DFT results

formula; symmetry; case; method; remark; result; observed
tetragonal zircon BiVO4; I4_1/amd; -; DD-r2SCANH with spin-orbit coupling; -; computed E_gap 3.96 eV; -
Cd31Be8RhTe40; P1; -; r2SCAN+rVV10; -; bulk modulus K 46 GPa; -
defect chalcopyrite HgGa2Se4; I-4; -; r2SCAN+rVV10; -; average volume per atom 25.5 Å3/atom; -
KErTe2; R-3m; -; HSE06; 4f levels left out; computed E_gap 1.95 eV; -
chalcopyrite MgSiSb2; -; (103) slab; r2SCAN+rVV10; may be polar; surface energy γ 0.74 J m⁻²; -
GeS2; P4_2/nmc; -; HSE06; -; computed E_gap 2.26 eV; GeS2 (amorphous): optical gap 3.15 eV
HfTi3; P6/mmm; (0001) surface; r2SCAN+rVV10; -; surface energy γ 2.49 J m⁻²; -
Mg4Te3S; Pmm2; -; the study of doping limits (r2SCAN+rVV10, against HSE06's band edges); -; "n-type Fermi-level pinning position below the conduction band edge -0.47 eV; p-type pinning level E_pin − E_VBM 0.14 eV; minimum of the electron and hole doping limits -0.47 eV"; -
Zn8O2(AsO3)(BO3)2(OH)3; C2; -; r2SCANh; -; "computed smallest valence-to-conduction band separation at the same k-point 1.61 eV; computed band gap with SOC 1.60 eV; crystallographic density Dx 4.01 g cm⁻³; ΔE vs. competing phases 134 meV per atom"; -
Hf3SnO8; I-42m; -; HSE06; -; computed smallest valence-to-conduction band separation at the same k-point 5.61 eV; -
Hf3Nb2Ga3; P6_3/mcm; (11-20) slab; r²SCAN; -; surface energy γ 2.43 J m⁻²; -
trirutile-type NiSb2O6; -; -; r²SCAN; -; contribution of {001} to the surface area of the equilibrium crystal shape (ECS) 7.8 %; -
CaGd4O7; C2/m; -; r²SCAN; -; "crystallographic density Dx 7.49 g cm⁻³; ΔE vs. competing phases 93 meV per atom; atomisation energy per atom 6.72 eV/atom"; -
Pb2Lu2O7; Fd-3m; (110) surface; r²SCAN; -; surface energy γ 1.30 J m⁻²; -
ThAu2; P6/mmm; (10-11) slab; r2SCAN+rVV10; -; surface energy γ 1.40 J m⁻²; -
Ni2PdSb6; P-31m; -; r2SCAN+rVV10; -; ΔHf -0.23 eV/atom; -
KHg; P-1; (10-1) slab; r²SCAN; -; surface energy γ 0.23 J m⁻²; -
chalcopyrite ZnSiAs2; I-42d; -; G0W0 with spin-orbit coupling; -; computed E_gap 1.81 eV; band gap 1.74 eV (chalcopyrite, 300 K)
Rb2AgNbSe4; Fddd; -; G0W0 with spin-orbit coupling; -; computed E_gap 3.15 eV; -
MnNi6Al; P4/mmm; -; r²SCAN; -; "elastic shear modulus 98 GPa; elastic modulus (E) 251 GPa"; -
CdGaBO4; I-4; (102) surface; r²SCAN; -; surface energy γ 1.26 J m⁻²; -
Hf2Al4C5; R-3m; -; HSE06; -; computed E_gap 0.00 eV; -
KAg2In3; Cmcm; (110) slab; r²SCAN; -; surface energy γ 0.50 J m⁻²; -
ReOs3; P63/mmc; neutral Os vacancy; r²SCAN; -; total magnetic moment difference (cell with one vacancy minus perfect cell) 0.00 μB; -
Tb4P3; R-3m; -; r2SCAN+D4; -; "elastic shear modulus 42 GPa; elastic modulus (E) 106 GPa"; -
YCoO3; Pnma; -; r²SCAN; -; ΔHf -2.61 eV/atom; -
YTa3N6; Pmc21; -; r²SCAN; -; "crystallographic density Dx 11.13 g cm⁻³; ΔE vs. competing phases 189 meV per atom; atomisation energy per atom 6.92 eV/atom; N(EF) 0.07 per eV per atom"; -
Ga27As26N; P1; -; HSE06; -; computed E_gap 1.01 eV; -
ZrTe3; P2_1/m; (001) slab; rev-vdW-DF2; -; electron work function 5.07 eV; -
Mo5B3; I4/mcm; (001) slab; the study of adsorption in HSE06+D4 (starting from r2SCAN's structures); -; adsorption energy ΔE_H calculated with HSE06+D4 -0.78 eV; -
ZrFeCo; Imma; -; r²SCAN; -; surface energy of the most stable facet and termination 2.22 J m⁻²; -
Sb3O4F; P2/c; -; r2SCAN+rVV10; -; "crystallographic density Dx 5.85 g cm⁻³; ΔE vs. competing phases 9 meV per atom; atomisation energy per atom 4.21 eV/atom"; -